Calculated properties

Crystal  Symmetry  Functional  Result
C10H12N2NiO6S2  P-1, triclinic  r2SCAN+rVV10  elastic stiffness constant C45 -6.9 GPa; elastic stiffness constant C46 -2.0 GPa; elastic stiffness constant C56 1.2 GPa
PtCuGa  C2/m, monoclinic  r2SCAN  elastic stiffness constant C44 50.1 GPa; elastic stiffness constant C55 47.2 GPa; elastic stiffness constant C66 49.9 GPa; elastic stiffness constant C15 8.0 GPa; elastic stiffness constant C25 15.1 GPa; elastic stiffness constant C35 -42.1 GPa
calcium peroxide  C2/c, monoclinic  r2SCAN  elastic stiffness constant C46 8.4 GPa
Ni8As2P  C2/m, monoclinic  r2SCAN  elastic stiffness constant C46 7.8 GPa
BaPt2GeBi  P2_1/m, monoclinic  r2SCAN  elastic stiffness constant C46 -7.3 GPa
La4GeBiS2  P2/m  r2SCAN+rVV10  elastic stiffness constant C44 52.6 GPa; elastic stiffness constant C55 51.4 GPa; elastic stiffness constant C66 41.5 GPa; elastic stiffness constant C15 -22.2 GPa; elastic stiffness constant C25 17.4 GPa; elastic stiffness constant C35 2.3 GPa
BaAs2O6  C2/c, monoclinic  r2SCAN  elastic stiffness constant C46 -6.2 GPa
Sc3Cu2Ga3  Cmcm, orthorhombic  r2SCAN  elastic stiffness constant C44 61.7 GPa; elastic stiffness constant C55 68.9 GPa; elastic stiffness constant C66 59.4 GPa